Simulation summary

At the optB88-vdW on rev-vdW-DF2 geometries level, an ordered monolayer of the carboxylic acid C12H24O2 (R-COOH → RCOO* + ½ H2, R = undecyl) on clean Cu(100) (3.94 molecules per nm², 1 per cell) (remark: not checked against measurements; noisy by about 0.05 eV) shows a work function of the surface without the monolayer of 4.84 eV.

According to harmonic transition-state theory on RPBE//rev-vdW-DF2, the reaction Mo(OH)N* → MoON* + H* on Mo/N-terminated β-Mo2N(001) has a log10 k_fwd (s⁻¹) at 200 °C of -0.3, a log10 k_fwd (s⁻¹) at 300 °C of 2.0, a log10 k_fwd (s⁻¹) at 400 °C of 3.7 and a log10 of the backward rate constant in site⁻¹ s⁻¹ at 300 °C and unit coverages of 0.8.